Simulation summary

ordered Sn0.0625Ge0.75Si0.1875 in P3m1 / PET-MAD-S 1.6 (machine-learned potential) / elastic constant C44: 32.50 GPa / Poisson's ratio (Hill average): 0.253 / Vickers hardness (empirical estimate): 5.780 GPa / longitudinal speed of sound in a polycrystal: 4.896 km/s / transverse speed of sound in a polycrystal: 2.814 km/s / elastic Debye temperature: 326.9 K
ordered ScTe0.5S0.5 in P63/mmc / MACE-MPA-0 (machine-learned potential) / elastic constant C44: 64.98 GPa / Poisson's ratio (Hill average): 0.227 / longitudinal speed of sound in a polycrystal: 5.426 km/s / transverse speed of sound in a polycrystal: 3.227 km/s / elastic Debye temperature: 384.2 K
NiPRu in P-62m / MACE-MPA-0 (machine-learned potential) / elastic constant C44: 84.80 GPa / Poisson's ratio (Hill average): 0.353 / longitudinal speed of sound in a polycrystal: 6.123 km/s / transverse speed of sound in a polycrystal: 2.918 km/s / elastic Debye temperature: 429.4 K
Sc2InAlN4 in R-3m / PET-OMAD-S (machine-learned potential) / elastic constant C44: 96.80 GPa / Poisson's ratio (Hill average): 0.261 / longitudinal speed of sound in a polycrystal: 8.054 km/s / transverse speed of sound in a polycrystal: 4.577 km/s / elastic Debye temperature: 685.6 K